Calculated properties

[r2SCAN+U] Cs2RbPuBr6 in P21/c, no. 14: distance to the convex hull = 9 meV per atom, crystallographic density Dx = 4.11 g cm⁻³